Calculated properties

DFT-LDA gives In5AlN6 (space group P-4m2) (+2.25% biaxial strain in the (001) plane) a volume of 14.6 Å³/atom.